First-principles data

Compound & Space group & Case & Method & Remark & Result \\
\hline
Cs2P3 & Fmmm & - & r²SCAN with spin–orbit coupling & The undoped crystal's own electrons and holes change the coefficient by 10 μV/K or more up to 10¹⁸ per cm³ at 900 K, and the second set's often at heavier doping and lower temperature too. Those values hang on the gap, and on giving electrons and holes the same relaxation time. r2SCAN usually makes a gap too narrow. HSE06 gives these bands a gap of 1.37 eV & 600 K thermoelectric power (TEP) without doping -158 μV/K; 900 K thermoelectric power (TEP) without doping -120 μV/K \\
tetragonal Ta$_{5}$Si$_{3}$ & - & - & PBEsol with spin–orbit coupling & - & plasma frequency ω$_{p}$ 2.0 eV; root-mean-square Fermi velocity 0.25 ×10⁶ m/s; N_↑(E$_{F}$) + N_↓(E$_{F}$) 0.38 per eV per atom; λ$_{e}$-ph 0.34; transport electron-phonon coupling constant 0.34; phonon energy at which the cumulative transport electron-phonon coupling reaches half its total 16 meV \\
cubic Ga$_{8}$As$_{7}$N & F-43m & - & DFT-r2SCAN & - & α$_{V}$/3 at 300 K 7.2 ×10⁻⁶ K⁻¹; linear thermal expansivity α averaged over the range 300–1000 K 7.9 ×10⁻⁶ K⁻¹; fully quasi-harmonic thermal expansion coefficient at 300 K 7.5 ×10⁻⁶ K⁻¹; mode-averaged Grüneisen parameter ⟨γ⟩ at T = 300 K 0.92; thermal pressure slope α$_{V}$·K$_{T}$ at 300 K 1.6 MPa/K; zero-point volume expansion 0.43 % of volume \\
cubic AgSbO$_{3}$ & Fd-3m & free carriers (electrons) & r²SCAN with spin–orbit coupling & The undoped crystal's own electrons and holes change the coefficient by 10 μV/K or more up to 10¹⁸ per cm³ at 900 K, and the second set's often at heavier doping and lower temperature too. Those values hang on the gap, and on giving electrons and holes the same relaxation time. r2SCAN usually makes a gap too narrow. HSE06 gives these bands a gap of 2.00 eV & Seebeck coefficient α for a doping density of 1e+18/cm³ at 600 K -410 μV/K; Seebeck coefficient α for a doping density of 1e+19/cm³ at 600 K -219 μV/K; Seebeck coefficient α for a doping density of 1e+20/cm³ at 600 K -73 μV/K \\
K2Te2 & P-62m & - & r²SCAN+rVV10 & - & F$_{vib}$(50 K) 14 meV atom⁻¹; F$_{vib}$(100 K) 5 meV atom⁻¹; F$_{vib}$(200 K) -29 meV atom⁻¹; F$_{vib}$(298 K) -75 meV atom⁻¹; F$_{vib}$(600 K) -260 meV atom⁻¹; F$_{vib}$(1000 K) -566 meV atom⁻¹ \\
rhombohedral BaBi$_{3}$Fe$_{3}$TiO$_{12}$ & R3 & - & r²SCAN+U and HSE06 & signs depend on the cell's orientation & piezoelectric stress coefficient e$_{11}$ -0.17 C/m²; piezoelectric stress coefficient e$_{14}$ 0.03 C/m²; piezoelectric stress coefficient e$_{15}$ -3.35 C/m²; piezoelectric stress coefficient e$_{22}$ 0.87 C/m²; piezoelectric stress coefficient e$_{31}$ -2.40 C/m²; piezoelectric stress coefficient e$_{33}$ -3.47 C/m² \\
orthorhombic BaIrIn$_{2}$ & Cmcm & - & DFT-r2SCAN & - & plasma frequency ω$_{p}$ 3.7 eV; root-mean-square Fermi velocity 0.55 ×10⁶ m/s; N_↑(E$_{F}$) + N_↓(E$_{F}$) 0.45 per eV per atom; λ$_{e}$-ph 0.42; transport electron-phonon coupling constant 0.41; phonon energy at which the cumulative transport electron-phonon coupling reaches half its total 9.2 meV \\
monoclinic Li$_{2}$Ti$_{6}$O$_{13}$ & C2/m & - & DFT-r2SCAN & - & highest infrared-active longitudinal optical mode frequency 970 cm⁻¹ \\
orthorhombic Ba$_{2}$TmInSe$_{5}$ & Cmc2$_{1}$ & - & r²SCAN+rVV10 and r²SCAN & - & max. thickness-shear k² 0.6 %; maximum e$_{31}$,f of a clamped film 0.22 C/m²; maximum energy harvesting figure of merit 0.45 GPa \\
tetragonal Ag$_{2}$AlBS$_{4}$ & I-4 & free carriers (electrons) & HSE06 with spin–orbit coupling & - & maximum S²σ/τ at 300 K 3.4 ×10¹⁰ W/(m K² s); maximum S²σ/τ at 600 K 16 ×10¹⁰ W/(m K² s); maximum S²σ/τ at 900 K 40 ×10¹⁰ W/(m K² s) \\
trigonal InGeTe$_{3}$ & P-31m & p-type carriers & HSE06 with spin–orbit coupling & - & maximum S²σ/τ at 300 K 13 ×10¹⁰ W/(m K² s); maximum S²σ/τ at 600 K 33 ×10¹⁰ W/(m K² s); maximum S²σ/τ at 900 K 49 ×10¹⁰ W/(m K² s) \\
PdGa5 & I4/mcm & - & DFT-r2SCAN & - & (1/ρ)(dρ/dT) at 300 K 0.35 % per K; volume resistivity at 77 K 4.4 μΩ·cm; 8 nm wire resistivity at 300 K along the best of three axes 17 μΩ·cm; current-weighted carrier mean free path ℓ (300 K) 8.8 nm; τ$_{Drude}$ (300 K) 8.5 fs; electronic thermal conductivity LσT at 300 K (Wiedemann–Franz) 33 W/mK \\
orthorhombic RbLiLa$_{2}$Se$_{4}$ & Cmcm & at 600 K & r²SCAN+rVV10 & - & phononic part of the thermal conductivity for heat flow along the crystallographic a axis 1.2 W/mK; κ$_{lat}$ (b axis) 0.70 W/mK; lattice thermal conductivity along [001] 0.78 W/mK \\
rhombohedral AuInS$_{2}$ & R-3m & at 600 K & DFT-r2SCAN & - & lattice thermal conductivity κ$_{L}$ 4.6 W/mK; lattice thermal conductivity without isotope scattering 4.6 W/mK; phonon thermal conductivity κ$_{ph}$ in grains of size 100 nm 3.0 W/mK; phononic thermal diffusivity 2.7 mm²/s; constant-volume heat capacity 1.70 MJ/(m³ K); specific-heat-weighted anharmonic phonon linewidth in percent of frequency 3.7 \\
rhombohedral YBiTe$_{3}$ & R3m & at 300 K & r²SCAN+rVV10 & - & median mean free path of heat-carrying phonons 36 nm; median phonon group velocity (heat-carrying modes) 1.4 km s⁻¹; median relaxation time τ of the heat carriers 23 ps \\
orthorhombic SrCuSn$_{2}$ & Cmcm & - & PBEsol with spin–orbit coupling & - & a-axis resistivity at 300 K 24 μΩ·cm; ρ$_{b}$(300 K) 95 μΩ·cm; resistivity parallel to c at 300 K 19 μΩ·cm \\